r2SCAN meta-GGA predicts that ScW2N4 (Pnnm) has a formation energy of -1.0 eV per atom.

r²SCAN+rVV10 gives Ba4AgHgSnSb (R3m) a formation energy of -0.8 eV per atom.